Computed values

* τ-Hf2Ni21B6: r2SCAN rigidity modulus 93.8 GPa, modulus of elasticity in tension 250 GPa, Poisson's ratio σ 0.33, calculated density 9.55 g/cm3, bulk modulus −V(∂P/∂V) 246 GPa, universal anisotropy index (5G_V/G_R + K_V/K_R − 6) 0.00
* VFeB4 (space group P6/mmm): r2SCAN largest on-site spin moment (sphere-integrated) 2.21 Bohr magnetons
* HfCu4Si2 (space group P4_2/mnm): r2SCAN DOS at E_F with SOC 0.32 per eV per atom, cohesion energy calculated with SO coupling 4.74 eV per atom
* V5S4 (space group I4/m): r2SCAN CIELAB lightness L* 75, a* value 1, yellowness (b*) 1, C* (CIELAB color) 2
* Sc4MgRhCu2 (space group R-3m): r2SCAN volume per atom 18.2 Å^3/atom
* MgMnV2O6 (space group C2/c): r2SCAN+U average Bader volume of Mg 4.8 Å^3, average Bader volume of Mn 9.2 Å^3, average Bader volume of V 8.4 Å^3, average Bader volume of O 14.1 Å^3
* La2Ni3GaSn4 (space group P-4m2): r2SCAN imaginary part of the interband dielectric function at 3 eV 14, imaginary part of the interband dielectric function at 5 eV 8.9
* RbNaTlSb (space group R3m): r2SCAN shifted to the HSE06 gap+SOC n_⊥c (λ = 589 nm) 4.18, real part of the refractive index for E ∥ c at 589 nm 3.12